When a sheet of GaBNP is calculated with HSE06 hybrid DFT, the ionization potential is 5.93 eV. When the (100) surface of CaCu2GeS4 [I-42m] (8.7 Å film) is calculated with r2SCAN+rVV10, the ionization potential is 5.09 eV. When the (11-20) face of delafossite ScCuO2 [R-3m] (9.6-Å-thick slab) is calculated with DFT-LDA, the ionization potential is 4.74 eV. When a sheet of Pt2S3Se [C2/m] (1 layer) is calculated with HSEsol, the ionization potential is 6.65 eV. When a (010) film of AcLaS4 (around 8 Å in thickness, indices relative to the ordered structure's axes, outermost Ac exchanged for Lu) is calculated with SOGGA, the ionization potential is 4.60 eV. When the (11-20) face of rhombohedral HgAsP [R3m] (7.0-Å-thick slab) is calculated with HISS+SOC, the ionization potential is 5.26 eV. We ran HSE06+D3 on a sheet of trigonal Sc2CF2 [P-3m1] (layer number N = 1) and found that its ionization potential is 5.39 eV. We ran r2SCAN meta-GGA on the (311) face of antifluorite dimagnesium silicide (22.9-Å-thick slab) and found that its ionization potential is 3.83 eV. When the (100) face of tetragonal RbMgBi [P4/nmm] (7.4-Å-thick slab) is calculated with r2SCAN meta-GGA, the ionization potential is 3.49 eV. We ran DFT (PBEsol) on the (11-20) face of trigonal MgCd3S3Se [P3m1] (4.1-Å-thick slab) and found that its ionization potential is 6.19 eV. When a sheet of Cu2SnCl6 [R3] (1 layer) is calculated with HISS, the ionization potential is 7.61 eV. We ran HSE12 on the (11-20) surface of NaLi2LaP2 [P-3m1] (10.7 Å film) and found that its ionization potential is 4.22 eV. We ran vdW-DF on the (311) face of cuprite (dicopper oxide) (5.1-Å-thick slab) and found that its ionization potential is 5.29 eV. In experiments on Cu2O (Pn-3m), the ionisation energy is 5.4 eV. We ran DFT-LDA on the (110) face of monoclinic Ca2Ge3O8 [C2/m] (5.1-Å-thick slab) and found that its ionization potential is 7.24 eV. We ran HSE06+D3(BJ) on a sheet of triclinic SbBO3 [P-1] (2 monolayers) and found that its ionization potential is 6.57 eV. When a sheet of monoclinic PdSnSe4 [P2/m] (2 monolayers) is calculated with HSE06+D3(BJ), the ionization potential is 5.95 eV. We ran WC on the (100) face of orthorhombic antimony oxysulfide [Cmc2_1] (5.8-Å-thick slab) (remark: doubtful: the cells may differ in a second way, such as a distortion that only some of them made, so their differences needn't come from the stated change) and found that its ionization potential is 5.20 eV. We ran HSE12s on the (100) surface of Ga3Al2N2P3 [I-4m2] (7.2 Å film) and found that its ionization potential is 5.28 eV. We ran MS0 on the (010) face of orthorhombic rubidium trichlorostannate [Amm2] (15.2-Å-thick slab) (remark: doubtful: the cells may differ in a second way, such as a distortion that only some of them made, so their differences needn't come from the stated change) and found that its ionization potential is 5.31 eV. We ran TASK on the (100) face of tetragonal GaAl4N5 [I-4] (13.9-Å-thick slab) and found that its ionization potential is 5.70 eV. When the (110) face of orthorhombic Ag2GeS2Se [Cmc2_1] (18.0-Å-thick slab) is calculated with HSE06 hybrid DFT, the ionization potential is 6.27 eV. When the (11-20) face of hexagonal disodium peroxide [P6_3/mmc] (3.7-Å-thick slab) is calculated with r2SCAN meta-GGA, the ionization potential is 2.52 eV. We ran r2SCAN meta-GGA on the (100) surface of RuAsSe [P21] (11.2 Å film) and found that its ionization potential is 5.23 eV. When a sheet of ZrTiI4 is calculated with DFT (PBEsol), the ionization potential is 4.11 eV.